Computed values

Σ3 (111)[1-10] symmetric tilt grain boundary of CsCl-structured RuAl with substitutional Si on Al sites (segregant areal density 3.24 nm^-2) was studied in LAK + Landauer transport (remark: the same calculation in r2SCAN missed its lab check on pure metals' clean boundaries; the solute hardly binds there; the solute's site lies off the boundary plane; may not be converged), where its increase in resistance-area product over the clean boundary equals -0.12 fΩ m², its specific resistance (resistance × area) equals 1.41 fΩ m², its average probability of electron reflection equals 66.2 % and its Landauer conductance per unit cross-sectional area equals 0.4693 ×10¹⁵ S/m².

Within HSE, the Ga_Zn–V_In pair in indium gallium zinc oxide (InGaZnO4) (P2/m, no. 10) (Ga and Zn ordered in rows, charge -1, spin 1/2, on the In site with 6 O at a mean 2.19 Å, about Cs symmetry, nucleus: In with 6 O at 2.10 to 2.27 Å, 2.22 Å from the atom with the most spin, mean of 2 alike) is found to have a ¹¹⁵In nuclear quadrupole coupling constant of 154 MHz, a quadrupole asymmetry parameter of 0.54, an atomic spin population (Voronoi partitioning) of -0.005 electrons, a site-projected net spin of s character (PAW sphere) of -0.003 electrons and a local p-channel spin population (PAW-sphere projection) of -0.005 electrons.

Within r²SCAN, interstitial Mn (Mn_i) diffusion in ordered Hf0.5Zr0.5O2 (Pc, no. 7) (an ordered alloy, path: the lowest for long-range travel along one line, charge +3) (remark: a rival form or path lies close; the supercell may bias an open shell's anisotropy; not checked against measurements) is found to have an activation energy for migration under hydrostatic strain, volume change -1.5% of 2.548 eV, an activation energy for migration under hydrostatic strain, volume change +1.5% of 2.389 eV, a migration energy at -2% biaxial strain in the (001) plane of 2.549 eV, a migration energy at +2% biaxial strain in the (001) plane of 2.350 eV, a hopping barrier at ε = -1% under uniaxial stress σ ∥ [100] of 2.513 eV and a hopping barrier at ε = +1% under uniaxial stress σ ∥ [100] of 2.395 eV.

the (0001) surface of GaN, three quarters of its topmost gallium atoms capped by OH and the remainder by H2O, following adsorption of 3.8 HCl per square nanometer (periodic surface cell, 1.05 nm² in area) was studied in r²SCAN+rVV10 (remark: a rebuilt layer, which a real surface needn't reach; from a provisional projection; the polar slab has an unscreened field; the starting surface has a lower form), where its average ICOHP of the H-N bonds for added H coordinated to 1 N equals -9.50 eV and its average H–N ICOBI of added H atoms coordinated to 1 N equals 0.83.

The point defect V_O in alpha-quartz germanium(IV) oxide (P3121, no. 152) (charge-state-specific ground-state geometry) was studied in HSE (remark: not checked against measurements), where its (+2/0) charge transition level above the VBM at -1.5% hydrostatic volume change equals 2.519 eV, its (+2/0) charge transition level above the VBM at +1.5% hydrostatic volume change equals 2.493 eV, its thermodynamic transition level ε(+2/0) relative to the valence band maximum under -2% biaxial strain in the (001) plane equals 2.564 eV, its thermodynamic transition level (+2/0) relative to the valence band maximum, uniaxial stress along [100] giving -1% strain, energetically preferred orientation equals 2.547 eV and its thermodynamic transition level (+2/0) relative to the valence band maximum, uniaxial stress along [100] giving +1% strain, energetically preferred orientation equals 2.529 eV.

A Zn atom (neighbours O at 1.90, 1.94 and 2.07 Å; nearest metal Zn at 2.76 Å; 1.7 Å from the defect) at an O vacancy (charge +1; the missing O was bonded to 1 In and 3 Zn; nearest metals Zn at 1.7 Å, Zn at 1.7 Å, Zn at 1.9 Å, In at 2.4 Å and Ga at 3.6 Å) in amorphous indium gallium zinc oxide with an atomic ratio of In:Ga:Zn = 1:1:4 was studied in HSE06 on r²SCAN geometries (remark: not checked against measurements; a learned potential made the glass; the isotropic part lacks core polarization; this form is never the stable one in HSE06), where its ⁶⁷Zn isotropic hyperfine parameter A_iso equals 69.0 MHz, its ⁶⁷Zn hyperfine principal value (smallest in magnitude) equals 58.7 MHz, its intermediate-magnitude principal value of the ⁶⁷Zn hyperfine tensor equals 65.3 MHz and its principal ⁶⁷Zn hyperfine coupling constant of largest magnitude equals 82.9 MHz.

The reaction C5H9O2* + H2O → tBuCOOH + OH* at a full inhibitor layer of pivalic acid (bound by tBuCOOH + OH* → C5H9O2* + H2O; 2.8 per nm²) on amorphous SiO2 surface with an OH density of 4.1 nm⁻² (surface cell area 1.45 nm², p = 10 Pa) was studied in transition-state theory on ωB97M-V//r²SCAN+rVV10 (remark: r2SCAN+rVV10 missed its lab check on layers' densities and losses; a higher saddle may lie on the way; one patch of a glass that a learned potential made; the slab has a lower form), where its Arrhenius Ea of the reaction from the adsorbed state at 250 °C equals 0.85 eV, its log10 k_fwd (k_fwd in s⁻¹, adsorbed reactant) at 250 °C equals 2.3, its decadic logarithm of the reverse reaction rate constant, k in s⁻¹, at 250 °C equals 4.3 and its log10 of the reaction probability at 250 °C equals -8.6.

Within HSE, interstitial Ru in α-Al2O3 (R-3c) (remark: this charge state isn't settled) is found to have a d_min(Ru–O), q = -4 of 2.17 angstrom.

An In atom (bonded to 6 O at 2.18 to 2.30 Å) in amorphous In-Ga-Zn oxide (In:Ga:Zn = 10:1:1) (defect-free, quenched sample 4) was studied in LAK on r²SCAN geometries (remark: such values missed their lab check, which had only other elements; a learned potential made the glass), where its ¹¹⁵In NMR quadrupolar coupling parameter C_Q equals 186 MHz.

loss of H⁺ from gas-phase SiHFCl⁺ leaving neutral SiFCl was studied in ωB97M-V//ωB97X-D3(BJ) (remark: not checked against measurements), where its energy of dissociation at 0 K equals 7.24 eV.

Within detailed balance with unit sticking on rev-vdW-DF2, CO adsorbed on Mo(321) (remark: this method missed its lab check on binding energies) is found to have a desorption rate constant at 200 °C, log10(k/s⁻¹) of -7.3, a desorption rate constant at 300 °C, log10(k/s⁻¹) of -3.2 and a desorption rate constant at 400 °C, log10(k/s⁻¹) of -0.4.

The V_Hf–V_O pair in monoclinic hafnium(IV) oxide (P21/c, no. 14) (charge -1, spin 1/2, on the O site with 3 Hf at a mean 2.08 Å, about C1 symmetry, nucleus: Hf with 7 O at 2.05 to 2.23 Å, 2.19 Å from the atom with the most spin) was studied in HSE (remark: this charge is never the stable one; the isotropic part lacks core polarization), where its Hf-177 isotropic HFCC equals -19.1 MHz and its ¹⁷⁷Hf anisotropic hyperfine parameter b (A∥ = a + 2b) equals -0.25 MHz.

An O atom (of a hydroxyl; neighbours Ga at 1.84 Å (which has 4 O), Ga at 1.89 Å (5 O); H at 1.044 Å; 1.04 Å from the defect) at interstitial H (charge +1; as a hydroxyl; nearest metals Ga at 2.3 Å, Ga at 2.4 Å, Zn at 2.4 Å, Ga at 2.7 Å and Ga at 2.8 Å) in non-crystalline Ga-Zn oxide of metal composition Ga:Zn = 5:1 was studied in r²SCAN (remark: not checked against measurements; a learned potential made the glass; without the cell's charged background, about 0.2 eV higher per unit of positive charge; with the core hole its sign may differ), where its O 1s binding energy shift in the initial-state approximation, relative to the O mean in the pristine film equals 0.50 eV and its initial-state chemical shift of the O 1s XPS binding energy from the same atom's defect-free value equals 0.61 eV.

the gas-phase dissociation SnCl2(NEtMe)⁺ → SnCl2 + NEtMe⁺ (rearranged) was studied in ωB97M-V//ωB97X-D3(BJ) (remark: not checked against measurements; the ion is at best metastable), where its energy of dissociation at 0 K equals -1.68 eV.

Pca2₁ Hf0.5Zr0.5O2 with 6.25% Ce on the cation sites ((111) film, -2% biaxial strain, one Hf15Zr15Ce2O64 SQS) was studied in r²SCAN+rVV10, where its ⟨Z*⟩ of Ce equals 5.54 e, its ⟨Z*⟩ of Hf equals 5.28 e, its ⟨Z*⟩ of Zr equals 5.37 e and its ⟨Z*⟩ of O equals -2.67 e.

a parallel bilayer of H-MoTe2 midway between AbA BcB and AbA CaC stacking (out-of-plane pressure of 4 GPa, stacking labeled bottom to top, anions in uppercase) was studied in DFT-LDA (remark: not checked against measurements), where its generalised stacking-fault enthalpy measured from the AbA BcB registry equals 68.11 meV per unit cell and its van der Waals gap (distance between facing atomic planes) equals 3.122 angstrom.